compound & case & functional & remark & O 1s XPS binding energy shift (initial-state approximation) referenced to the mean of all O sites in the defect-free film [eV] & initial-state chemical shift of the O 1s XPS binding energy from the same atom's defect-free value [eV] \\
\hline
amorphous InGaZnO4 with a low mass density of 5.24 g cm⁻³ & O atom (bonded to 1 In, 1 Ga and 1 Zn; 2.77 Å from the defect) at an O vacancy holding two H (charge +2; as one H on metal and a hydroxyl; the missing O was bonded to 2 Ga and 2 Zn; nearest metals Ga at 1.8 Å, Ga at 1.9 Å, Zn at 2.6 Å, Zn at 3.4 Å and Zn at 3.6 Å) & DFT (r2SCAN) & not checked against measurements; a learned potential made the glass; includes a lasting rearrangement of the glass; without the cell's charged background, about 0.2 eV higher per unit of positive charge; with the core hole its sign may differ & -0.55 & -0.06 \\